We ran PBEsol on HSE06 geometries on Ni at an interstitial site (Ni_i) in corundum (Al2O3) (charge +3, spin 1/2, about Ci symmetry, nucleus: Ni with 6 O at 1.85 to 1.98 Å and 2 Al at 2.27 to 2.28 Å, part of the defect and with the most spin) (remark: not checked against measurements) and found that its quadrupole coupling eQVzz/h of ⁶¹Ni is -44.3 MHz.
We ran collision-limit rate theory on ωB97M-V//ωB97X-D3(BJ) on the reaction of Ga(CH3O)F2 with CH3OH to form Ga(CH3O)2F and HF in the gas phase (remark: this method missed its lab check on rates; no saddle was found, and the real rate may be far lower) and found that its log10 of an upper bound on the reaction probability per collision (100 °C, high-pressure limit) is -4.6, its log10 of an upper bound on the reaction probability per collision (200 °C, high-pressure limit) is -3.9, its log10 of an upper bound on the reaction probability per collision (300 °C, high-pressure limit) is -3.5 and its log10 of an upper bound on the reaction probability per collision (400 °C, high-pressure limit) is -3.2.
We ran RPBE on a single Ta adatom on Co(0001) under 1.5% of biaxial compression and found that its distance to the nearest Co atom (at its lowest site) is 2.27 Å, its height above the clean surface's outermost atom (at its lowest site) is 1.73 Å, its Bader charge (at its lowest site) is 0.70 e, its magnitude of its Hirshfeld spin moment (at its lowest site) is 0.74 μB and its energy in the hcp hollow less that in the fcc hollow is -0.237 eV.
We ran PBEsol on r2SCAN geometries on Co substituting for Hf at the I2 intrinsic stacking fault on (0001) in Hf in P63/mmc (remark: not checked against measurements; a lower structure may be missing; this method finds another magnetic state) and found that its segregation energy (on the site nearest the fault plane, negative if bound) is 0.108 eV and its segregation energy (on the lowest site near the fault, negative if bound) is -0.156 eV.
We ran r²SCAN on an isolated 1.17 nm thick (001) slab of TaAs in I41md (thickness: 8 atomic layers, faces: nonequivalent, top termination: Ta, top-face adsorbate: F (ordered, 8.4 atoms/nm²), T: 300 K, current: in-plane <100> axis of lower conductance, projection: atomic spheres) and found that its share of the ballistic conductance (layer 6 from the top, As) is 3.1 %, its share of the ballistic conductance (layer 7 from the top, Ta) is 13.9 % and its share of the ballistic conductance (layer 8 from the top, As) is 18.4 %.
We ran LAK on r2SCAN geometries on an In atom (bonded to 4 O at 1.99 to 2.15 Å) in In2O3 in the amorphous state (non-defective cell, melt-quench realization 7) (remark: such values missed their lab check, which had only other elements; a learned potential made the glass) and found that its quadrupole coupling C_Q of ¹¹⁵In is 295 MHz.
When diffusion of the Ru vacancy along the coincidence interface of RuAl(110) with N-terminated TiN(111) (matched at 13:21 surface cells, rotated by 11.3°, TiN strained by 1.7% and -1.2%) is calculated with r²SCAN (remark: this method missed its lab check; an idealized interface), the migration barrier (along [001]) is 2.71 eV, the migration barrier (along [1-10]) is 2.71 eV, the migration barrier in the easiest direction minus the bulk's is 0.60 eV and the migration barrier in the easiest direction minus the bulk's, plus the segregation energy is -1.45 eV.
We ran DD-PBE0 on HSE06 geometries on the P-S pair (PSi–SO) in α-quartz SiO2 in P3221 (charge 0, spin 1/2, about C1 symmetry, nucleus: P with 3 O at 1.59 to 1.63 Å and 1 S at 2.23 Å, part of the defect and with the most spin) (remark: this charge is never the stable one) and found that its net spin on the atom (in its Voronoi cell) is 0.404 electrons.
We ran LAK with a full core hole on r2SCAN geometries on an O atom (neighbours In at 2.09 Å (which has 5 O), In at 2.10 Å (6 O), In at 2.16 Å (5 O)) in amorphous indium-gallium oxide (1:1 In:Ga) (quenched structure 5, no defects, broadening of 1 eV, energy axis shifted so the ZnO peak matches experiment) (remark: not checked against measurements; a learned potential made the glass) and found that its peak cross-section of the O K-edge absorption (1st of 4 peaks) is 0.97 Mb, its peak cross-section of the O K-edge absorption (2nd of 4 peaks) is 0.64 Mb, its peak cross-section of the O K-edge absorption (3rd of 4 peaks) is 0.65 Mb and its peak cross-section of the O K-edge absorption (4th of 4 peaks) is 0.40 Mb.
We ran HSE06-D3(BJ)//r2SCAN+rVV10 on the etch step *Y + *OH + HCl(g) → *Y-Cl + H2O(g) (HCl turning OH into H2O; once the site has reacted with 1 HCl) on clean bixbyite-type Y2O3(111) (computational cell spanning 1.94 nm² in the surface plane) and found that its calculated gap of the thin slab with its surface states (before the step) is 4.38 eV, its highest occupied level of the slab (before the step, relative to vacuum) is -6.44 eV, its lowest unoccupied level of the slab (before the step, relative to vacuum) is -2.06 eV, its calculated gap of the thin slab with its surface states (at the transition state) is 4.39 eV, its calculated gap of the thin slab with its surface states (after the step, with any gaseous product gone) is 4.39 eV and its highest occupied level of the slab (after the step, with any gaseous product gone, relative to vacuum) is -6.71 eV.
When cleavage through a sheet of Ca on Mo sites in the (100) plane of Mo in Im-3m (2.52 Ca per nm² or 1 per 4 primitive cells of the plane, neutral cell, cut between atomic planes 1.58 Å apart) is calculated with r²SCAN (remark: not checked against measurements; r2SCAN probably overstates the clean faces' magnetism), the change in the rigid work of separation per Ca atom (from the pure crystal's) is -3.40 eV, the peak traction (in rigid separation) is 34.8 GPa and the relative change in the peak traction (from the pure crystal's) is -18.9 %.
We ran a collision-limit estimate on ωB97M(2)//PBE0-D3(BJ) on the gas-phase reaction TiBr(OMe)3 → Ti(OMe)3 + Br (remark: not checked against measurements) and found that its log10 of an upper bound on the high-pressure rate constant in s⁻¹ (200 °C) is -21.9, its log10 of an upper bound on the high-pressure rate constant in s⁻¹ (300 °C) is -15.0 and its log10 of an upper bound on the high-pressure rate constant in s⁻¹ (400 °C) is -10.2.
We ran r2SCAN ΔSCF on HSE06 geometries on a Si atom (bonded to 2 O at 1.62 to 1.63 Å and 2 C at 1.79 to 1.89 Å; 2.4 Å from the defect's centre; 0.1 Å into the amorphous SiO2 from the interface) at N on C's site with added H (charge 0; 2.1 Å into the 4H-SiC from the interface) in a stack of SiO2/4H-SiC(11-20) interface (remark: atoms' shifts narrowly missed their lab check; one small model of the interface; the frozen core made Si's shifts 12% too large in test molecules) and found that its core-level Si 2p binding-energy shift (relative to the same atom without the defect) is 0.45 eV.
We ran r²SCAN on a Zn atom (bonded to 5 O; 3.54 Å from the defect) at an O vacancy holding one H (charge +1; as H on metal; the missing O was bonded to 2 In, 1 Ga and 1 Zn; nearest metals In at 2.0 Å, In at 2.1 Å, Ga at 2.7 Å, Zn at 2.9 Å and Zn at 3.0 Å) in amorphous In-Ga-Zn oxide (In:Ga:Zn = 3:2:1) (remark: such values missed their lab check; a learned potential made the glass) and found that its quadrupole coupling C_Q of ⁶⁷Zn is 7.4 MHz and its field-gradient asymmetry η is 0.80.
When CHF2(ads) → CF2(ads) + H(ads) on the Rh(100) surface is calculated with RPBE//rev-vdW-DF2 (remark: not checked against measurements), the reaction energy (each species adsorbed separately) is -0.43 eV.
We ran r2SCAN ΔSCF on HSE06 geometries on an O atom (bonded to 2 Si at 1.65 to 1.66 Å with an angle of 160°; 2.8 Å from the defect's centre; 2.4 Å into the amorphous SiO2 from the Si0.5Ge0.5/SiO2 interface at the channel's upper face) at a Si dangling bond (backed by one Ge, one O and one Si) with added OH (charge 0; 0.2 Å into the amorphous SiO2 from the Si0.5Ge0.5/SiO2 interface at the channel's upper face) in a stack of HfO2/SiO2 on (001) Si0.5Ge0.5 coherently strained to silicon (remark: atoms' shifts narrowly missed their lab check; one small model of the interface; the alloy is an ordered stand-in) and found that its core-level O 1s binding-energy shift (relative to the same atom without the defect) is 0.19 eV.
When a Zn atom (with a share of the trapped electrons; neighbours O at 1.98, 1.98 and 2.12 Å; nearest metal Zn at 2.50 Å; 2.16 Å from the defect) at an O vacancy holding one H (charge -1; as H on metal; the missing O was bonded to 1 In and 3 Zn; nearest metals Zn at 2.2 Å, Zn at 2.2 Å, Zn at 2.2 Å, In at 2.3 Å and Zn at 2.7 Å) in amorphous indium-zinc oxide (1:1 In:Zn) is calculated with r²SCAN (remark: such values missed their lab check; a learned potential made the glass; it may ionize in a larger cell; metals trap two of the electrons, and in HSE06 such forms are almost never as stable as charge +1), the quadrupole coupling C_Q of ⁶⁷Zn is 20.0 MHz and the field-gradient asymmetry η is 0.33.
We ran r2SCAN ΔSCF on an O atom (of a hydroxyl; neighbours Ga at 1.97 Å (which has 5 O), In at 2.15 Å (6 O), Zn at 2.21 Å (5 O); H at 0.997 Å; 1.0 Å from the defect) at interstitial H (charge +1; as a hydroxyl; nearest metals Zn at 2.5 Å, Ga at 2.6 Å, In at 2.6 Å, Ga at 2.8 Å and Ga at 2.8 Å) in a-In–Ga–Zn–O with cation ratio In:Ga:Zn = 1:4:1 (remark: a learned potential made the glass; includes a lasting rearrangement of the glass; without the cell's charged background, about 0.2 eV higher per unit of positive charge) and found that its core-level O 1s binding-energy shift (relative to its element's mean in the defect-free film) is 1.17 eV.
We ran r²SCAN on a Rh-for-Ga substitution (RhGa) in alpha-Ga2O3 and found that its Bader charge of the Rh atom (defect charge +3) is 1.96 e, its Bader charge of the Rh atom (defect charge +2) is 1.84 e, its Bader charge of the Rh atom (defect charge +1) is 1.66 e and its Bader charge of the Rh atom (defect charge 0) is 1.37 e.
When the initial intermediate of aqueous cleavage of the Si-Ge bond in SiH(OH)2-GeH3, a cluster model for SiGe, by HF together with H3O⁺ (3 further explicit waters, etchant at 1 mol/L, its parts already together, associative path; at this point: adduct) is calculated with B3LYP-D4/C-PCM, the Si-Ge distance (bond to the leaving group) is 2.491 Å, the Si-F distance (new bond) is 1.738 Å and the angle between the new bond and the bond to the leaving group is 179 degrees.
When Al on Si's site next to Si on Hf's site in HfSiO4 in I41/amd (charge -2, spin 1/2, about C1 symmetry, nucleus: O with 1 Si at 1.60 Å and 1 Hf at 2.14 Å, 2.42 Å from the atom with the most spin) is calculated with HSE06, the net p spin on the atom (in its PAW sphere) is 0.036 electrons.
We ran LDA on Zn-substituted BeO in the layered hexagonal phase, kept flat, with Zn at 50% cation-site occupancy (fully relaxed, single Be24Zn24O48 SQS) (remark: not checked against measurements) and found that its energy relative to the wurtzite phase is 262.6 meV per formula unit.
We ran r2SCAN with half a core hole on an O atom (of a hydroxyl; neighbours Ga at 1.91 Å (which has 4 O), Ga at 1.95 Å (5 O); H at 0.992 Å; 0.99 Å from the defect) at interstitial H (charge +1; as a hydroxyl; nearest metals Ga at 2.3 Å, Ga at 2.5 Å, Ga at 2.6 Å, Ga at 2.7 Å and Ga at 2.9 Å) in amorphous indium-gallium oxide (1:5 In:Ga) (remark: such values missed their lab check; a learned potential made the glass) and found that its shift of the onset of the O K-edge absorption (relative to the same atom without the defect) is 1.65 eV and its shift of the centroid of the O K-edge absorption (relative to the same atom without the defect) is 1.11 eV.
We ran r2SCAN on HSE06 geometries on C on O's site next to Sc on Hf's site in HfZrO4 in Pc (polar orthorhombic phase, Hf and Zr in alternate (001) planes, charge 0, spin 1/2, on the O site with 2 Hf and 1 Zr at a mean 2.11 Å, about C1 symmetry, nucleus: Zr with 6 O at 2.04 to 2.34 Å and 1 C at 2.36 Å, 2.36 Å from the atom with the most spin) (remark: this charge is never the stable one) and found that its quadrupole coupling eQVzz/h of ⁹¹Zr is -39.8 MHz and its net spin on the atom (in its Voronoi cell) is 0.068 electrons.
We ran r2SCAN-D4//ωB97X-D3(BJ) on the product complex of the gas-phase ligand exchange PtH(MeCp)(CH3)2 + AlH3 → PtH2(MeCp)(CH3) + AlH2(CH3) (singlet) (remark: not checked against measurements) and found that its enthalpy at 298 K relative to the separated reactants is -122.4 kJ/mol.
We ran DD-PBE0 on HSE06 geometries on the N-Ta pair (NO–TaZr) in monoclinic ZrO2 (S = 1/2 center of charge -1 and roughly C1 symmetry, on the O site coordinated by 4 Zr at 2.21 Å on average) and found that its net spin on all the N atoms is 0.03 electrons, its net spin on all the O atoms is 0.22 electrons, its net spin on all the Ta atoms is 0.57 electrons and its net spin on all the Zr atoms is 0.18 electrons.
When Mn in place of one Cu atom in the top plane of the Cu(100) surface is calculated with rev-vdW-DF2 (remark: this method missed its lab check on pure metals), the substitution energy (Mn taken from a free Mn atom, Cu returned to solid Cu) is -3.35 eV and the segregation energy (from the like site 5.4 Å deep, negative if this site is favored) is 0.10 eV.
We ran r²SCAN on an isolated 1.11 nm thick (001) slab of NiSi in Pnma (16-atomic-layer slab, Si-terminated on both sides, unrelaxed spacing of 0.59 Å to the subsurface Ni layer, ordered Cl adlayer of 5.9 atoms/nm² on the top surface) and found that its relaxed interlayer spacing (layers 1 and 2 from the top) is 0.641 Å, its relaxed interlayer spacing (layers 2 and 3 from the top) is 0.598 Å and its relaxed interlayer spacing (layers 3 and 4 from the top) is 0.448 Å.
We ran r2SCAN+rVV10 on a polar Pca2_1 HfO2(001) slab between the (110) faces of two rhodium electrodes shorted together (8 cation planes thick, fcc Rh strained to fit the film, abrupt single-domain model, polarization counted from cubic fluorite, polarized from bottom to top, with one O moved from the film's outermost layer into the electrode at the top interface, one per 79 Å², neutral cell, planes counted from the interface that the polarization points away from) (remark: not checked against measurements) and found that its density of states at the Fermi level in cation plane 1 is 0.053 per eV per cation, its density of states at the Fermi level in cation plane 2 is 0.0047 per eV per cation, its density of states at the Fermi level in cation plane 3 is 0.00024 per eV per cation, its density of states at the Fermi level in cation plane 4 is 2e-05 per eV per cation, its density of states at the Fermi level in cation plane 5 is 4.4e-05 per eV per cation and its density of states at the Fermi level in cation plane 6 is 0.00050 per eV per cation.
When an O vacancy filled by one H in amorphous In-Ga-Sn oxide, In:Ga:Sn atomic ratio 1:1:1 (per-site values, averaged) is calculated with HSE06 (relaxed in HSE06) (remark: a learned potential made the glass; not checked against measurements; in r2SCAN it would probably ionise first at some sites), the lowest single-hop barrier (charge +1, from H on metal to a hydroxyl) is 1.25 eV.
We ran HSE06 on r2SCAN geometries on an extra Li atom in amorphous TeO2 (charge +1, Fermi level at mid-gap, mean over cells' lowest sites) (remark: not checked against measurements; a learned potential made the glass) and found that its solution energy (against a free Li atom) is -4.46 eV.
We ran PBE0-D3(BJ)/SMD//B3LYP-D4 on H3PO4 attack on a SiF3-OSiH3 cluster representing SiO2 with Si–O bond rupture in aqueous medium (A-type (associative) path, +1 explicit H2O, 1 M etchant) (remark: this method missed its lab check; in ωB97M-V/SMD it lies below a neighboring minimum, so is no barrier from that side) and found that its Gibbs energy of the first transition state relative to the separated reactants (Si-O forms, 25 °C) is 25.8 kJ/mol and its Gibbs energy of the third transition state relative to the separated reactants (H transfer, 25 °C) is 35.0 kJ/mol.